compound	case	method	remark	log10 of the Eyring rate constant per bond (s⁻¹) at 80 °C and 1 M etchant
the aqueous cleavage of the B-O bond of [B(OH)F2-OSiH3]⁻ (a cluster model of borosilicate glass) by HF	3 further explicit waters, etchant at 1 mol/L, dissociative path	DLPNO-CCSD(T)/CBS//B3LYP-D4 plus ωB97M-V/SMD solvation	this method missed its lab check; the change with temperature is unreliable; rough, as its top isn't a saddle	0.5